formula	space group	system	functional	fraction of the ballistic conductance carried by layer 7 from the top (Ta) [%]	fraction of the ballistic conductance carried by layer 8 from the top (N) [%]	fraction of the ballistic conductance carried by layer 9 from the top (Ta) [%]	fraction of the ballistic conductance carried by layer 10 from the top (Ta) [%]	fraction of the ballistic conductance carried by layer 11 from the top (N) [%]	fraction of the ballistic conductance carried by layer 12 from the top (Ta) [%]
Ta2N (ditantalum nitride)	P-3m1, trigonal	freestanding 1.87 nm thick membrane with (01-11) surface orientation, made, 24 atomic layers, Ta termination top and bottom, bulk-truncated d12(Ta–N) = 0.18 Å, 300 K, I ∥ [2-1-10], site-projected within atomic spheres	r²SCAN	5.7	0.8	5.3	5.9	0.8	5.8